With RPBE, we obtain for diffusion of the interstitial N along the coincidence interface of Al-terminated θ-CuAl2(001) with TiN(001) (matched at 1:4 surface cells, rotated by 0°, TiN strained by 0.3% and 0.3%) (remark: the same calculation in r2SCAN missed its lab check; an idealized interface) a segregation energy from the same defect in bulk CuAl2 (negative if bound) of 0.04 eV.

With RPBE, we obtain for diffusion of the Al self-interstitial along the (112)[1-10] symmetric tilt grain boundary in θ-CuAl2 (remark: not checked against measurements; the defect's lowest form includes an antisite, and might come apart) a segregation energy from the same defect in bulk CuAl2 (negative if bound) of -0.89 eV.